Computed values

Task: estimate the HSE result for Na₃USe₄ in Cmmm.
Answer: calculated Eg^dir 1.85 eV

Task: estimate the r²SCAN result for La4FeIn in Immm.
Answer: density of states at the Fermi level 0.82 per eV per atom

Q: What does r²SCAN give for Sc₂MgAu₄Zn in R3̄m?
A: The ρλ product along the least favorable axis is 10.7 ×10⁻¹⁶ Ω m².

Q: What does r²SCAN+U give for W₂O₂(PO₄)(P₂O₇) in P2₁/c?
A: The average Bader volume of W is 9.6 Å^3, the average Bader volume of P is 2.8 Å^3 and the average Bader volume of O is 16.3 Å^3.

Q: What does r²SCAN give for Sr₂Ir₄Ga₃Sn in P4̄m2?
A: The shear modulus of elasticity is 39.3 GPa, the E-modulus is 106 GPa, the Poisson ratio (ν) is 0.35, the crystal density is 10.7 g/cm^3, the bulk modulus under hydrostatic loading is 119 GPa and the elastic anisotropy (universal index) is 0.14.

Q: What does r²SCAN give for Ag₆Zn₅Ga in Cmmm?
A: The ⟨q_Bader⟩(Ag) is -0.30 e, the ⟨q_Bader⟩(Zn) is 0.31 e and the ⟨q_Bader⟩(Ga) is 0.23 e.

Task: estimate the HSE result for Ba₂AgF₆ in Cmce.
Answer: maximum absolute site-projected moment within Ag spheres 0.60 Bohr magnetons and maximum absolute site-projected moment within F spheres 0.11 Bohr magnetons

Q: What does r²SCAN+rVV10 give for KZn₂Br₅ in P2₁/m?
A: The cell volume per atom is 30.5 Å³/atom.

Task: estimate the r²SCAN result for Ta₂Mn₄Al₃C₃ in C2/c.
Answer: calculated E_gap 0.00 eV

Q: What does HSE give for Ag2HgGeSe3S in Cm?
A: The calculated Eg^dir is 0.83 eV, the calculated SOC-corrected band gap is 0.80 eV and the calculated spin-orbit-corrected direct band-gap energy is 0.80 eV.

Task: estimate the r²SCAN result for CuMgP₂O₇ in C2.
Answer: calculated Eg^dir 1.43 eV

Task: estimate the r²SCAN + SOC result for YCoO₃ in Pnma.
Answer: valence-band spin splitting 0.00 meV, k-linear spin-splitting coefficient of the valence band 0.00 eV Å, spin splitting ΔCB 0.00 meV and conduction-band spin-splitting coefficient α 0.00 eV Å

Task: estimate the r²SCAN result for CeMgPa₂O₈ in I4̄m2.
Answer: electron DOS effective mass 21 m_e, electron effective density of states (Nc) at room temperature 2.4e+21 per cm³, E_CB2 − E_CB1 0.00 eV, hole effective mass 1.9 m_e, effective hole mass for density of states calculations 3.2 m_e and effective valence band density of states (300 K) 1.4e+20 per cm³

Q: What does r²SCAN give for Ca₆MgAg₅ in P2/m?
A: The ωp is 5.29 eV, the r.m.s. Fermi speed is 5.69 ×10⁵ m/s, the product of electrical resistivity ρ and carrier mean free path λ is 11.2 ×10⁻¹⁶ Ω m², the lowest free-carrier plasma energy is 4.99 eV, the largest principal value of ωp is 5.45 eV and the resistivity × MFP along the best axis is 10.6 ×10⁻¹⁶ Ω m².

Q: What does r²SCAN shifted to the HSE06 gap give for K₄TeO₅ in I4?
A: The photon energy at which the direct absorption coefficient reaches 1 μm⁻¹ is 4.26 eV, the calculated absorption onset relative to the band gap is 0.76 eV, the photon energy at which the direct absorption coefficient reaches 10 μm⁻¹ is 4.90 eV, the direct absorption coefficient at 589 nm is 0.00 per μm and the photovoltaic efficiency limit of a 0.5 μm film from direct optical transitions is 0.0 %.

Task: estimate the r²SCAN result for HoCo₆Ge₆ in P6/mmm (remark: 4f levels left out).
Answer: calculated E_gap 0.00 eV